α-RuP4 (space group P21/c); r2SCAN meta-GGA; stiffness coefficient c11 264 GPa; stiffness coefficient c12 94.0 GPa; stiffness coefficient c13 102 GPa; stiffness coefficient c22 272 GPa; stiffness coefficient c23 98.4 GPa; stiffness coefficient c33 295 GPa
C4H4CdCl2N6 (space group C2/c); r2SCAN+rVV10; stiffness coefficient c46 2.6 GPa
Ga₃Co₄Fe (space group P4/mmm, tetragonal); r2SCAN meta-GGA; stiffness coefficient c11 264 GPa; stiffness coefficient c12 152 GPa; stiffness coefficient c13 138 GPa; stiffness coefficient c33 293 GPa; stiffness coefficient c44 124 GPa; stiffness coefficient c66 141 GPa
2H-WTe2 (space group P63/mmc); r2SCAN+rVV10; stiffness coefficient c11 140 GPa; stiffness coefficient c12 27.0 GPa; stiffness coefficient c13 11.2 GPa; stiffness coefficient c33 44.6 GPa; stiffness coefficient c44 19.0 GPa
InBa₃Se₄Cl (space group I4/mcm, tetragonal); r2SCAN+rVV10; stiffness coefficient c11 59.6 GPa; stiffness coefficient c12 22.7 GPa; stiffness coefficient c13 28.7 GPa; stiffness coefficient c33 72.0 GPa; stiffness coefficient c44 27.0 GPa; stiffness coefficient c66 22.6 GPa
Al₂V₅ (space group C2/m, monoclinic); r2SCAN meta-GGA; stiffness coefficient c46 5.0 GPa
Sr2GaSnN (space group P21/m); r2SCAN+rVV10; stiffness coefficient c46 4.0 GPa
antiperovskite TlSm₃C; r2SCAN meta-GGA; stiffness coefficient c11 156 GPa; stiffness coefficient c12 32.9 GPa; stiffness coefficient c44 54.5 GPa
PbO (space group P6₃mc, hexagonal); r2SCAN+rVV10; stiffness coefficient c11 57.2 GPa; stiffness coefficient c12 57.4 GPa; stiffness coefficient c13 15.1 GPa; stiffness coefficient c33 29.9 GPa; stiffness coefficient c44 11.2 GPa
Pt₂Ca₃Sr₂ (space group C2/m, monoclinic); r2SCAN meta-GGA; stiffness coefficient c44 23.4 GPa; stiffness coefficient c55 14.0 GPa; stiffness coefficient c66 22.4 GPa; stiffness coefficient c15 -1.3 GPa; stiffness coefficient c25 -1.4 GPa; stiffness coefficient c35 8.8 GPa
NiCuCa₂N₂ (space group Pmmm, orthorhombic); r2SCAN meta-GGA; stiffness coefficient c11 333 GPa; stiffness coefficient c12 48.6 GPa; stiffness coefficient c13 48.1 GPa; stiffness coefficient c22 252 GPa; stiffness coefficient c23 56.2 GPa; stiffness coefficient c33 145 GPa
Ca2Ge (space group Pnma); r2SCAN meta-GGA; stiffness coefficient c44 21.2 GPa; stiffness coefficient c55 21.5 GPa; stiffness coefficient c66 34.8 GPa
CuPtLa₂Ge₄ (space group Amm2, orthorhombic); r2SCAN meta-GGA; stiffness coefficient c44 57.3 GPa; stiffness coefficient c55 58.9 GPa; stiffness coefficient c66 46.5 GPa
AcPbO₂Br (space group I4mm, tetragonal); r2SCAN+rVV10; stiffness coefficient c11 101 GPa; stiffness coefficient c12 46.4 GPa; stiffness coefficient c13 20.1 GPa; stiffness coefficient c33 33.5 GPa; stiffness coefficient c44 19.0 GPa; stiffness coefficient c66 47.9 GPa
TiVZn (space group P21/m); r2SCAN meta-GGA; stiffness coefficient c11 207 GPa; stiffness coefficient c12 60.3 GPa; stiffness coefficient c13 62.3 GPa; stiffness coefficient c22 188 GPa; stiffness coefficient c23 81.5 GPa; stiffness coefficient c33 211 GPa
K₂[B(OH)₃](C₂O₄) (space group Pnma, orthorhombic); r2SCAN+rVV10; stiffness coefficient c44 2.2 GPa; stiffness coefficient c55 32.1 GPa; stiffness coefficient c66 1.0 GPa
Cu2O(SeO4) (space group C2/m); r2SCAN meta-GGA; stiffness coefficient c11 116 GPa; stiffness coefficient c12 55.5 GPa; stiffness coefficient c13 72.4 GPa; stiffness coefficient c22 126 GPa; stiffness coefficient c23 62.3 GPa; stiffness coefficient c33 174 GPa
GaPd₂Sr₂ (space group Fdd2, orthorhombic); r2SCAN meta-GGA; stiffness coefficient c44 21.6 GPa; stiffness coefficient c55 22.9 GPa; stiffness coefficient c66 33.8 GPa
La₃CaBa₄Te₈ (space group R3̄m, rhombohedral); r2SCAN+rVV10; stiffness coefficient c11 71.9 GPa; stiffness coefficient c12 21.8 GPa; stiffness coefficient c13 34.2 GPa; stiffness coefficient c33 63.6 GPa; stiffness coefficient c44 37.4 GPa; stiffness coefficient c14 -16.8 GPa
RuNiBa₃SbO₉ (space group P3̄m1, trigonal); r2SCAN+U; stiffness coefficient c11 209 GPa; stiffness coefficient c12 78.9 GPa; stiffness coefficient c13 68.8 GPa; stiffness coefficient c33 235 GPa; stiffness coefficient c44 45.2 GPa; stiffness coefficient c14 -1.2 GPa
ordered Ba₀.₅Sr₂.₅Au₂ (space group C2/m, monoclinic); r2SCAN meta-GGA; stiffness coefficient c44 8.5 GPa; stiffness coefficient c55 12.4 GPa; stiffness coefficient c66 20.0 GPa; stiffness coefficient c15 4.2 GPa; stiffness coefficient c25 5.4 GPa; stiffness coefficient c35 -9.0 GPa
Cd₂Cs₂Te₂S (space group C2/m, monoclinic); r2SCAN+rVV10; stiffness coefficient c44 15.8 GPa; stiffness coefficient c55 5.8 GPa; stiffness coefficient c66 9.6 GPa; stiffness coefficient c15 1.1 GPa; stiffness coefficient c25 1.1 GPa; stiffness coefficient c35 -0.1 GPa
NbLa₅N₆ (space group C2/m, monoclinic); r2SCAN meta-GGA; stiffness coefficient c44 76.9 GPa; stiffness coefficient c55 81.7 GPa; stiffness coefficient c66 68.8 GPa; stiffness coefficient c15 5.6 GPa; stiffness coefficient c25 -5.5 GPa; stiffness coefficient c35 1.3 GPa
TiCr₂FeO₆ (space group P1, triclinic); r2SCAN+U; stiffness coefficient c44 90.1 GPa; stiffness coefficient c55 96.3 GPa; stiffness coefficient c66 79.3 GPa; stiffness coefficient c14 -8.5 GPa; stiffness coefficient c15 10.4 GPa; stiffness coefficient c16 -3.9 GPa
ZrCo4Rh (space group F-43m); r2SCAN meta-GGA; stiffness coefficient c11 303 GPa; stiffness coefficient c12 152 GPa; stiffness coefficient c44 76.9 GPa
La2Cu4GaSi3 (space group P-4m2); r2SCAN meta-GGA; stiffness coefficient c11 193 GPa; stiffness coefficient c12 45.7 GPa; stiffness coefficient c13 83.7 GPa; stiffness coefficient c33 159 GPa; stiffness coefficient c44 83.6 GPa; stiffness coefficient c66 56.7 GPa
MoZnLa₂O₆ (space group P1̄, triclinic); r2SCAN+U; stiffness coefficient c44 64.1 GPa; stiffness coefficient c55 48.8 GPa; stiffness coefficient c66 36.1 GPa; stiffness coefficient c14 -15.3 GPa; stiffness coefficient c15 -4.0 GPa; stiffness coefficient c16 -3.7 GPa
ordered MgSe₀.₂S₀.₈ (space group I4/mmm, tetragonal); r2SCAN meta-GGA; stiffness coefficient c11 151 GPa; stiffness coefficient c12 35.8 GPa; stiffness coefficient c13 42.3 GPa; stiffness coefficient c33 145 GPa; stiffness coefficient c44 57.2 GPa; stiffness coefficient c66 50.9 GPa
Sn₂Pt₂Sc (space group P2₁/m, monoclinic); r2SCAN meta-GGA; stiffness coefficient c11 141 GPa; stiffness coefficient c12 77.3 GPa; stiffness coefficient c13 97.9 GPa; stiffness coefficient c22 180 GPa; stiffness coefficient c23 88.2 GPa; stiffness coefficient c33 107 GPa
Ti₁₁Ba₄O₂₆ (space group P1, triclinic); r2SCAN meta-GGA; stiffness coefficient c44 46.3 GPa; stiffness coefficient c55 77.8 GPa; stiffness coefficient c66 73.7 GPa; stiffness coefficient c14 -9.1 GPa; stiffness coefficient c15 -1.6 GPa; stiffness coefficient c16 3.3 GPa
Ga₂IrRuLa (space group I4̄m2, tetragonal); r2SCAN meta-GGA; stiffness coefficient c11 197 GPa; stiffness coefficient c12 98.5 GPa; stiffness coefficient c13 87.0 GPa; stiffness coefficient c33 168 GPa; stiffness coefficient c44 32.9 GPa; stiffness coefficient c66 70.1 GPa
RuCoV₆ (space group Pm3̄, cubic); r2SCAN meta-GGA; stiffness coefficient c11 426 GPa; stiffness coefficient c12 136 GPa; stiffness coefficient c44 86.1 GPa